Simulation summary

We ran HSEsol on cubic Cs2SbIBr6 [Fm-3m] and found that its formation energy is -1.03 eV/atom.
We ran r2SCAN meta-GGA on BiPt4Te3 [Imm2] and found that its formation energy is -0.22 eV/atom.
When cubic CrV3 [Fm-3m] is calculated with DFT (PBE), the formation energy is -0.03 eV/atom.
When Cs4FeO4 [P42/n] is calculated with DFT (PBE), the formation energy is -1.32 eV/atom.
When RbNa5Se3 [P-3m1] is calculated with r2SCAN meta-GGA, the formation energy is -1.24 eV/atom.
We ran DFT (PBE) on orthorhombic CoMnCr4C2 [Pmn21] and found that its formation energy is -0.05 eV/atom.
We ran r2SCAN meta-GGA on trigonal Au3LaO6 [P-3m1] and found that its formation energy is -1.13 eV/atom.
We ran DFT (PBE) on orthorhombic Os3Ta7Y2B8 [Pmmm] (nonmagnetic calculation) and found that its formation energy is -0.61 eV/atom.
When monoclinic Bi2CsF7 [C2/c] is calculated with r2SCAN meta-GGA, the formation energy is -2.71 eV/atom.
We ran r2SCAN meta-GGA on tetragonal MnLiS2 [I-42d] and found that its formation energy is -1.03 eV/atom.
We ran r2SCAN+rVV10 on RbLuTe2 [P-3m1] and found that its formation energy is -1.55 eV/atom.
We ran r2SCAN+U on triclinic Co2NaF6 [P1] and found that its formation energy is -2.41 eV/atom.